{"formula": "amorphous Ga-Zn oxide (Ga:Zn = 1:5)", "case": "Zn atom (neighbours O at 1.92, 2.04, 2.05 and 2.07 Å; nearest metal Zn at 2.84 Å; 3.98 Å from the defect) at an O vacancy (charge +1; the missing O was bonded to 1 Ga and 2 Zn; nearest metals Zn at 1.7 Å, Zn at 1.8 Å, Ga at 2.5 Å, Zn at 2.7 Å and Zn at 2.8 Å)", "xc": "r2SCAN", "remark": "not checked against measurements; a learned potential made the glass; the isotropic part lacks core polarization; this form is never the stable one in HSE06", "isotropic ⁶⁷Zn hyperfine coupling [MHz]": 9.9, "principal ⁶⁷Zn hyperfine value (smallest in size) [MHz]": 9.5, "principal ⁶⁷Zn hyperfine value (middle in size) [MHz]": 9.8, "principal ⁶⁷Zn hyperfine value (largest in size) [MHz]": 10.3}